Calculated properties

When the reaction O-[C3H9Si]* + Hf(OiPr)4 → O-Hf(OiPr)3* + [C3H9Si]OiPr (Hf(OiPr)4 = tetraisopropoxohafnium) at a full inhibitor layer of (dimethylamino)trimethylsilane (bound by SiMe3(NMe2) + H* → SiC3H9* + C2H7N; 2.5 per nm²), less one molecule per cell, on amorphous HfO2 with 6.7 OH/nm² (in-plane cell area 1.19 nm², pressure of the gas 10 Pa) is calculated with transition-state theory on HSE06-D3(BJ)//r2SCAN+rVV10 (remark: not checked against measurements; an upper limit; one patch of a glass that a learned potential made; with estimated vibrations), the log10 of the net rate per site in s⁻¹ at 150 °C, ignoring competing reactions is 4.1, the log10 of the net rate per site in s⁻¹ at 250 °C, ignoring competing reactions is 4.1 and the log10 of the net rate per site in s⁻¹ at 350 °C, ignoring competing reactions is 4.0. We ran transition-state theory on optB88-vdW//r2SCAN+rVV10 on the reaction C2F3O2* → C2F3O* + O* at a full inhibitor layer of CF3COOH (bound by CF3COOH → C2O2F3* + ½ H2; 5.6 per nm²) on clean TiN (100) facet (surface cell area 1.78 nm²) (remark: r2SCAN+rVV10 missed its lab check on layers' densities and losses; faster ways of decomposing weren't searched; the loss may only thin the layer; the product can fall back, so it assumes a further step that takes 1 s; the products may lie far above their lowest places; with estimated vibrations) and found that its log10 of the net rate per site in s⁻¹ at 150 °C, ignoring competing reactions is -27.0, its log10 of the net rate per site in s⁻¹ at 250 °C, ignoring competing reactions is -21.9, its log10 of the net rate per site in s⁻¹ at 350 °C, ignoring competing reactions is -18.4 and its log10 of the net rate per site in s⁻¹ at 450 °C, ignoring competing reactions is -15.9. When an inhibitor layer of benzenethiol (bound by PhSH → C6H5S* + ½ H2) on clean tungsten (110) surface (1.48 nm² slab cell, inhibitor loading 0.7 molecules/nm²) is calculated with r2SCAN+rVV10, the fraction of surface area covered by the molecules' vdW spheres is 0.28, the widest opening diameter is 7.6 angstrom and the mean thickness of the molecular layer, from the surface to each molecule's top atom is 2.8 angstrom. When tetrakis(dimethylamido)hafnium adsorbed on a full inhibitor layer of aniline (bound by aniline → C6H6N* + ½ H2; 3.3 per nm²), less one molecule per cell, on bare Ru(10-10) (0.92 nm² cell) is calculated with r2SCAN+rVV10 (remark: not checked against measurements; crowded by its periodic images; r2SCAN+rVV10's magnetism here may be an artefact), the molecular ΔE_ads (negative for binding) is -1.34 eV. When the reaction MoOCl4 → MoOCl3* + Cl* on SiO2 (amorphous, 4.1 surface F per nm²) (surface cell area 1.45 nm²) is calculated with r2SCAN+rVV10 (remark: this method missed its lab check on barriers; one patch of a glass that a learned potential made; the slab has a lower form), the E_TS − E_IS, with the adsorbed state as initial state (IS) is 2.70 eV and the transition-state energy relative to the separated reactants is 2.01 eV. We ran r2SCAN+rVV10 on bis(1-dimethylamino-2-propoxo)copper adsorbed on clean copper (111) surface (surface cell area 1.48 nm²) (remark: a lower, reacted state exists) and found that its minimum interatomic distance between O of the adsorbed molecule and Cu of the substrate surface is 2.02 angstrom, its shortest Cu–Cu distance between the molecule and the surface is 2.55 angstrom, its percentage elongation of the most stretched Cu-N bond of the adsorbate is 16 % and its adsorbate net charge from Bader analysis is -0.39 e.